DFT results

## Sn3TaS5Se3 in Pm
rVV10 results
bulk modulus: 33 GPa